DFT results

Q: What does MACE-MPA-0 (machine-learned potential) give for LaPtGe (space group P63/mmc)?
A: The ΔHf is -1.09 eV/atom.

Q: What does DFT (PBEsol) give for CoAgCu2 (space group P2/m)?
A: The ΔHf is 0.27 eV/atom.

Q: What does PET-OMat-S (machine-learned potential) give for LuAgCuAl (space group F-43m)?
A: The ΔHf is -0.32 eV/atom.

Q: What does OFR2 give for W3GaC2 (space group P63/mmc) (remark: doubtful: it includes the strain energy of another functional's geometry)?
A: The ΔHf is 0.14 eV/atom.

Q: What does rev-vdW-DF2 give for ZnSc2GeO6 (space group P-3m1)?
A: The ΔHf is -2.38 eV/atom.

Q: What does DFT (PBEsol) give for Zr6CuP2 (space group P-62m)?
A: The ΔHf is -0.80 eV/atom.

Q: What does OFR2 give for ε-CoSi?
A: The ΔHf is -0.58 eV/atom.
When it is measured, the formation enthalpy is -24 kcal/mol (FeSi type).

Task: estimate the rMS-RPBEl result for Ru2NiSnSi2 (space group P4/mmm).
Answer: ΔHf -0.37 eV/atom